Q: What does AM05 give for cesium strontium vanadium oxide (Cs₂SrV₄O₁₂) (P4/mmm, #123) (uniaxial strain ε = +3% along [001])?
A: The electron effective mass m* is 2.34 mₑ.

Q: What does r²SCAN give for titanium platinum palladium silicide (TiPtPd₂Si₄) (Pm, #6) (remark: doubtful: it relaxed to a cell whose proportions differ from the given one's by over 8%)?
A: The volume is 15.3 Å3/atom.